Simulation summary

At the r2SCAN molecular dynamics level, the recoil ejection of Br from the surface of hydroxylated monoclinic HfO2(001), with 7.6 bridging OH per nm², then modified (OH replaced by Br: 3.8 per nm²) (kick along the outward normal to the Br atom, which has 2 Br-Hf bonds to the surface and lies 0.87 Å below the highest atom, 1.06 nm² cell at 0 K, one trajectory after a recoil of 6.37 eV) (remark: the fragment may still share charge with the slab where its flight was stopped) shows a normal component of the Br kinetic energy after 13.3 fs of 5.72 eV, a normal component of the Br kinetic energy after 28.3 fs of 4.54 eV, a normal component of the Br kinetic energy after 43.3 fs of 3.56 eV, a normal component of the Br kinetic energy after 61.3 fs of 2.71 eV, a normal component of the Br kinetic energy after 82.3 fs of 2.06 eV and a normal component of the Br kinetic energy after 106.3 fs of 1.58 eV.